formula  space group  theory  PBEsol orientation-averaged coefficient of linear thermal expansion α at 300 K in the full quasiharmonic approximation [ppm/K]  fraction of the positive expansion contribution compensated by NTE modes (mode Grüneisen parameter γi < 0) at 300 K, calculated with PBEsol [%]
A15 GeV3  Pm-3n, #223  PBEsol  8.1  0.00